Calculated properties

| Compound | Case | Theory | Remark | Result |
|---|---|---|---|---|
| In-Ga-O in the amorphous phase (In:Ga at. ratio 1:5) | In atom (bonded to 5 O; 3.07 Å from the defect) at interstitial H (charge -1; as a hydroxyl; nearest metals Ga at 2.5 Å, In at 2.7 Å, Ga at 2.7 Å, Ga at 2.9 Å and Ga at 2.9 Å) | LAK on r2SCAN geometries | such values missed their lab check, which had only other elements; a learned potential made the glass; metals trap two of the electrons, and in HSE06 such forms are almost never as stable as charge +1; the sign means little, as η is near 1 | quadrupole coupling C_Q of ¹¹⁵In 238 MHz |
| In-Ga-O in the amorphous phase (In:Ga at. ratio 1:1) | In atom (neighbours O at 2.05, 2.10, 2.18, 2.25 and 2.30 Å; nearest metal Ga at 3.29 Å; 3.49 Å from the defect) at an O vacancy (charge +2; the missing O was bonded to 3 Ga; nearest metals Ga at 2.2 Å, Ga at 2.2 Å, Ga at 2.8 Å, Ga at 2.9 Å and Ga at 3.5 Å) | LAK on r2SCAN geometries | such values missed their lab check, which had only other elements; a learned potential made the glass | quadrupole coupling C_Q of ¹¹⁵In 149 MHz; field-gradient asymmetry η 0.40 |
| In-Zn-O in the amorphous phase (In:Zn at. ratio 2:1) | In atom (bonded to 6 O at 2.12 to 2.26 Å), quenched sample no. 4, free of defects | LAK on r2SCAN geometries | such values missed their lab check, which had only other elements; a learned potential made the glass | quadrupole coupling C_Q of ¹¹⁵In 124 MHz |
| In-Zn-O in the amorphous phase (In:Zn at. ratio 5:1) | In atom (bonded to 6 O and 1 H; to 6 O without the defect; 2.06 Å from the defect) at an O vacancy holding one H (charge +1; as H on metal; the missing O was bonded to 3 In and 1 Zn; nearest metals In at 1.8 Å, In at 2.0 Å, Zn at 2.2 Å, In at 2.4 Å and In at 3.4 Å) | LAK on r2SCAN geometries | such values missed their lab check, which had only other elements; a learned potential made the glass; includes a lasting rearrangement of the glass; the sign means little, as η is near 1 | quadrupole coupling C_Q of ¹¹⁵In -226 MHz |
| a-InGaZnO (In:Ga:Zn = 10:1:1) | In atom (bonded to 6 O; to 5 O without the defect; 2.75 Å from the defect) at interstitial H (charge +1; as a hydroxyl; nearest metals Ga at 2.4 Å, In at 2.6 Å, In at 2.8 Å, In at 2.9 Å and Zn at 3.2 Å) | HSE06 on r2SCAN geometries | such values missed their lab check, which had only other elements; a learned potential made the glass; includes a lasting rearrangement of the glass | quadrupole coupling C_Q of ¹¹⁵In -253 MHz |
| In-Zn-O in the amorphous phase (In:Zn at. ratio 1:2) | In atom (bonded to 6 O; to 5 O without the defect; 2.52 Å from the defect) at interstitial H (charge -1; as a hydroxyl; nearest metals Zn at 2.2 Å, In at 2.5 Å, Zn at 2.5 Å, Zn at 2.6 Å and Zn at 2.7 Å) | LAK on r2SCAN geometries | such values missed their lab check, which had only other elements; a learned potential made the glass; it may ionize in a larger cell; metals trap two of the electrons, and in HSE06 such forms are almost never as stable as charge +1; includes a lasting rearrangement of the glass | quadrupole coupling C_Q of ¹¹⁵In -150 MHz |
| amorphous In-Ga-Zn oxide (In:Ga:Zn = 1:1:2) | In atom (bonded to 4 O; 2.62 Å from the defect) at interstitial H (charge +1; as a hydroxyl; nearest metals Ga at 2.5 Å, In at 2.6 Å, In at 2.7 Å, Ga at 2.9 Å and Zn at 3.0 Å) | r2SCAN meta-GGA | such values missed their lab check, which had only other elements; a learned potential made the glass | quadrupole coupling C_Q of ¹¹⁵In -264 MHz; field-gradient asymmetry η 0.30 |
| amorphous form of In₂O₃ | In atom (bonded to 6 O; to 5 O without the defect; 3.42 Å from the defect) at an O vacancy holding two H (charge +2; as one H on metal and a hydroxyl; the missing O was bonded to 3 In; nearest metals In at 2.2 Å, In at 2.3 Å, In at 2.4 Å, In at 3.2 Å and In at 3.2 Å) | HSE06 on r2SCAN geometries | such values missed their lab check, which had only other elements; a learned potential made the glass | quadrupole coupling C_Q of ¹¹⁵In 301 MHz |
| a-InGaZnO (In:Ga:Zn = 4:1:1) | In atom (bonded to 4 O at 2.01 to 2.10 Å), quenched sample no. 7, free of defects | LAK on r2SCAN geometries | such values missed their lab check, which had only other elements; a learned potential made the glass | quadrupole coupling C_Q of ¹¹⁵In 207 MHz |
| In-Ga-O in the amorphous phase (In:Ga at. ratio 3:1) | In atom (bonded to 6 O; 3.85 Å from the defect) at an O vacancy with one H 2.3 Å away (charge -1; as H on metal; the missing O was bonded to 4 In; the metals nearest to the vacant site are Ga at 1.6 Å, In at 2.2 Å, In at 2.3 Å, In at 2.6 Å and In at 3.7 Å) | HSE06 on r2SCAN geometries | such values missed their lab check, which had only other elements; a learned potential made the glass; it may ionize in a larger cell; metals trap two of the electrons, and in HSE06 such forms are almost never as stable as charge +1 | quadrupole coupling C_Q of ¹¹⁵In -222 MHz |
| a-InGaZnO (In:Ga:Zn = 3:1:1) | In atom (neighbours O at 2.10, 2.21, 2.23, 2.35 and 2.40 Å; H at 1.81 Å; nearest metal Zn at 2.95 Å; 1.81 Å from the defect) at an O vacancy with one H 2.2 Å away (charge -1; as H on metal; the missing O was bonded to 2 In and 1 Zn; the metals nearest to the vacant site are In at 1.6 Å, Zn at 1.7 Å, In at 2.4 Å, Ga at 3.3 Å and In at 3.5 Å) | HSE06 on r2SCAN geometries | such values missed their lab check, which had only other elements; a learned potential made the glass; it may ionize in a larger cell; metals trap two of the electrons, and in HSE06 such forms are almost never as stable as charge +1 | quadrupole coupling C_Q of ¹¹⁵In -366 MHz; field-gradient asymmetry η 0.43 |
| amorphous In-Ga-Zn oxide (In:Ga:Zn = 3:2:1) | In atom (bonded to 5 O; to 6 O without the defect; 3.85 Å from the defect) at interstitial H (charge +1; as a hydroxyl; nearest metals Ga at 2.3 Å, Zn at 2.5 Å, Ga at 2.7 Å, In at 2.7 Å and Ga at 3.0 Å) | LAK on r2SCAN geometries | such values missed their lab check, which had only other elements; a learned potential made the glass | quadrupole coupling C_Q of ¹¹⁵In 141 MHz |
| In-Ga-O in the amorphous phase (In:Ga at. ratio 1:2) | In atom (bonded to 5 O; 2.81 Å from the defect) at interstitial H (charge -1; as a hydroxyl; nearest metals Ga at 2.5 Å, Ga at 2.5 Å, Ga at 2.5 Å, Ga at 2.6 Å and In at 2.8 Å) | HSE06 on r2SCAN geometries | such values missed their lab check, which had only other elements; a learned potential made the glass; metals trap two of the electrons, and in HSE06 such forms are almost never as stable as charge +1; includes a lasting rearrangement of the glass; the sign means little, as η is near 1 | quadrupole coupling C_Q of ¹¹⁵In 315 MHz |
| a-InGaZnO (In:Ga:Zn = 1:3:2) | In atom (bonded to 6 O at 2.13 to 2.25 Å), quenched sample no. 6, free of defects | LAK on r2SCAN geometries | such values missed their lab check, which had only other elements; a learned potential made the glass | quadrupole coupling C_Q of ¹¹⁵In 150 MHz |
| In-Zn-O in the amorphous phase (In:Zn at. ratio 1:3) | In atom (bonded to 6 O; 2.73 Å from the defect) at an O vacancy holding two H (charge +2; as one H on metal and a hydroxyl; the missing O was bonded to 1 In and 3 Zn; nearest metals In at 1.9 Å, Zn at 2.2 Å, Zn at 2.2 Å, Zn at 2.3 Å and In at 3.3 Å) | HSE06 on r2SCAN geometries | such values missed their lab check, which had only other elements; a learned potential made the glass | quadrupole coupling C_Q of ¹¹⁵In -193 MHz |
| amorphous In-Ga-Zn oxide (In:Ga:Zn = 1:3:6) | In atom (bonded to 4 O; 3.06 Å from the defect) at an O vacancy holding one H (charge -1; as H on metal; the missing O was bonded to 4 Zn; nearest metals Zn at 1.6 Å, Zn at 1.8 Å, Zn at 1.8 Å, Zn at 2.3 Å and Zn at 3.1 Å) | r2SCAN meta-GGA | such values missed their lab check, which had only other elements; a learned potential made the glass; metals trap two of the electrons, and in HSE06 such forms are almost never as stable as charge +1 | quadrupole coupling C_Q of ¹¹⁵In 165 MHz; field-gradient asymmetry η 0.50 |